formula  system  theory  remark  result
diamond cubic Si  Ga–Al defect pair (Ga_Si–Al_Si), net spin 0 μB at charge 0 and 1 μB at charge -1  r2SCAN meta-GGA  -  generalized coordinate change ΔQ, charge states 0/-1 1.44 amu^½ Å; ΔR_max between charge states 0 and -1 0.12 Å
a Ga dangling bond (backed by three As) with Ge in place of the Ga near the interface of Al2O3 on In0.5Ga0.5As(110)  0.8 Å into the In0.5Ga0.5As from interface 2, the lower (110) face of In0.5Ga0.5As against Al2O3  HSE06 hybrid DFT  one site in one model; a hybrid's energy for a metal is a doubtful reference; not checked against measurements  passivation reaction energy (negative if exothermic) exchanging atoms with Ge and α-Ga (Fermi level at mid-gap of In0.5Ga0.5As) 1.10 eV
reaction Rh(C2H4)2(acac)* → Rh(CH3C(O)CHC(CH2)O)(C2H4)2* + H* on Rh(111) precovered with 11.4 Al per nm²  1.57 nm² cell, acac: acetylacetonate  optB88-vdW//rev-vdW-DF2  the same calculation in rev-vdW-DF2 missed its lab check on clean surfaces' barriers; the surface itself rearranges; it may split as it lands; the layer has a lower arrangement that the search missed; the barrier may be far too high, as the path may not begin at the reactant's lowest pose; the search may have missed a lower arrangement of the layer  forward activation barrier from the adsorbed reactant 2.02 eV
substitutional Cl on the Co sublattice at the B20 CoSi(001)/bcc Ta(110) coincidence interface  substituting for Co on the interface plane, one solute atom per 1.15 nm², matched at 6:15 surface cells, rotated by 1°, Ta strained by 2.7% and -3.2%  r2SCAN meta-GGA  not checked against measurements; an idealized interface, with no sites tried inside the Ta; r2SCAN probably overstates its magnetism; the host has moments that may be an artifact; the interface was relaxed in a higher electronic state  energy of the segregated solute minus that of the solute on a substitutional site in bulk CoSi -3.43 eV